Calculations on a random mixed crystal of NbxCr1−xSi2 (x = 0.222) (P6222, no. 180) with r2SCAN yield a mean absolute spin magnetic moment within Cr atomic spheres of 0.26 Bohr magnetons and a mean absolute spin magnetic moment within Nb atomic spheres of 0.08 Bohr magnetons. With r2SCAN, we obtain for the (0001) surface of RbPbIO6 (P6322) (ending in half a plane of Rb over 3 O) a Rb surface-atom displacement along the outward normal, referenced to the slab center of -0.33 Å.